Calculated properties

1. Mo3Co2PtAl2 in Pm, neutral Al-on-Mo antisite (Al_{Mo}) (site 3 of 3), 32-atom cell: DFT-r2SCAN (remark: doubtful: the cells may be in different spin or electronic states, so their differences needn't come from the stated change) density of states within about 0.4 eV of the Fermi level 0.684 states/eV per atom, net spin moment of the cell 15.72 μB
2. NbVN2 in P-6m2, C substituting for N (next to 6 V), 1 in 24: DFT-PBEsol density of states within about 0.4 eV of the Fermi level 0.370 states/eV per atom
3. Y2Sc6O in Fm-3m, Ti substitutional on Y (Ti_{Y}), 1 in 8: DFT-r2SCAN density of states within about 0.4 eV of the Fermi level 1.443 states/eV per atom
4. HfTa4Nb2C7 in P-1: DFT-HSE06 density of states within about 0.4 eV of the Fermi level 0.244 states/eV per atom
5. Li2MgIr in P-43m: HSE12s density of states within about 0.4 eV of the Fermi level 0.260 states/eV per atom
6. fluorite-type PtSn2 in Fm-3m, Al substituting for Sn, 1 in 16: DFT-r2SCAN density of states within about 0.4 eV of the Fermi level 0.309 states/eV per atom
7. K3ZrTa2O9 in P-3m1, neutral K vacancy (site 1 of 2), 45-atom cell: SOGGA11 density of states within about 0.4 eV of the Fermi level 0.487 states/eV per atom
8. Sr5Si2As in I4/mcm, neutral Sr vacancy (8-fold site), 32-atom cell: DFT (LDA) density of states within about 0.4 eV of the Fermi level 0.419 states/eV per atom
9. Zr3Ti2Ir3 in P63/mcm: WC density of states within about 0.4 eV of the Fermi level 1.002 states/eV per atom
10. Mg14InSn in P4/mmm, neutral N interstitial, 32-atom cell: DFT-HSE06 density of states within about 0.4 eV of the Fermi level 0.347 states/eV per atom
11. Hf3Zr3CN3 in P1, Ti substitutional on Zr (Ti_{Zr}) (next to 2 C and 4 N), 1 in 9: DFT-r2SCAN density of states within about 0.4 eV of the Fermi level 0.528 states/eV per atom
12. VPdS2 in P-6m2, neutral vanadium monovacancy (v_{V}), 36-atom cell: DFT-PBEsol density of states within about 0.4 eV of the Fermi level 0.558 states/eV per atom